Computed values

Compound; Case; Functional; Remark; Result
clean (001) face of HfO₂ in the monoclinic phase; C atom (bonded to 2 C and O) of intact adsorbed acetylacetone (enol), coverage 0.95 per nm²; HSE06 ΔSCF on r²SCAN+rVV10 geometries; "its lab check passed, but had no case like this; the surface is metastable, as it has a lower form; at best metastable, as a reacted form is lower; a bond of the surface opens"; C 1s binding energy (referenced to the vacuum level of the adsorbate-free surface, calibrated to one measured line) 291.91 eV
rupture of the Ta–N linkage of TaO(OH)₂-NHTaO(OH)₂, a molecular model of the oxidised tantalum nitride surface, by the F⁻ anion in aqueous medium; 3 further explicit waters, etchant at 1 mol/L, a path on which the metal first binds the new group; r²SCAN-D4/SMD//B3LYP-D4; "this method missed its lab check; includes the metal's uptake of water; the metal may hold too few waters; forms with a further bridge, which can be much lower, were left out"; "reactant-complex free energy at 25 °C, referenced to the free reactants -78.8 kJ mol⁻¹; ΔG_TS1 referenced to the separate reactants (Ta–F bond making and H transfer, T = 25 °C) -71.9 kJ mol⁻¹; ΔG(separated reactants → intermediate) at 25 °C, with the bond still intact and a new ligand other than water on the metal -148.3 kJ mol⁻¹; ΔG of TS2 vs. separated reactants (Ta–N cleavage, 25 °C) -103.8 kJ mol⁻¹; Gibbs free energy of the product complex relative to the separated reactants at 25 °C -171.3 kJ mol⁻¹"